| Crystal | System | Functional | Remark | d(Ge–Cl) of the new bond in the product [Å] |
|---|---|---|---|---|
| Cl-terminated Si<sub>0.5</sub>Ge<sub>0.5</sub>(100)-(2×1) surface with one Cl per dimer atom | etch step (*Ge)(*Si)(*SiCl)GeCl + Cl(g) → (*Si)(*SiCl)GeCl2 + *Ge• (Cl• breaking the Ge-Ge back bond), at a site where one Ge atom starts bonded to Cl at 2.16, Si at 2.41, Si at 2.47, Ge at 2.44 Å, 1.22 nm² cell | r2SCAN+rVV10 | its electronic state is in doubt; one random arrangement of the alloy; other bonds change too | 2.20 |